DFT results

formula & symmetry & system & functional & remark & result & experiment \\
\hline
TmFePd6(201) surface & P4/mmm, no. 123 & - & r²SCAN & - & workfunction 4.5 eV & - \\
Mg4In14Sb17 & P3m1, no. 156 & - & r²SCAN+rVV10 & - & density ρ 5.35 g/cm³; formation energy with respect to competing phases 26 meV per atom; cohesive energy per atom 2.84 eV/atom; density of states at the Fermi level 0.11 per eV per atom & - \\
Lu3CuO5 & P-3c1, no. 165 & - & r²SCAN & - & ΔEf -3.2 eV/atom & - \\
ZrTi2Si & Cmcm, no. 63 & - & r²SCAN & - & density ρ 5.03 g/cm³; formation energy with respect to competing phases 83 meV per atom; cohesive energy per atom 5.48 eV/atom; density of states at the Fermi level 0.93 per eV per atom & - \\
LiBi & Cmcm & no spin & optB86b-vdW & - & density ρ 6.97 g/cm³; density of states at the Fermi level 0.293 per eV per atom & LiBi (tetragonal, P4/mmm): density = 7.43 g/cm³ (X-ray) \\
MnNi4Be2Ga & P4/nmm, no. 129 & - & r²SCAN & the magnetic order is undecided & net magnetic moment μ 0.0 μB/atom & - \\
MgAlVO4(013) surface & Imma, no. 74 & - & r²SCAN & - & γ_surf 1.7 J/m² & - \\
ZnIr2W2O10 & P42/mnm, no. 136 & - & B3LYP & - & calculated min. direct gap 2.38 eV; calculated band gap including spin-orbit coupling 1.99 eV; density ρ 9.63 g/cm³; formation energy with respect to competing phases 111 meV per atom & - \\
TiFeSi & Pnma, no. 62 & - & r²SCAN & - & maximum local magnetic moment 2.21 μB; volume magnetization μ0M 0.58 T; absolute DOS spin polarization at EF 48 %; energy change from FM to the most stable non-FM ordering 23 meV per magnetic atom & - \\
Rb2Cr2Te2S & P2/m & - & r²SCAN+rVV10 & - & net magnetic moment μ 0.0 μB/atom & - \\
Ga3P4 & Cm, no. 8 & - & r²SCAN+rVV10 & - & ΔEf -0.4 eV/atom & - \\
LaBiSnS5 & P2/m, no. 10 & - & r²SCAN+rVV10 & - & ΔEf -1.1 eV/atom & - \\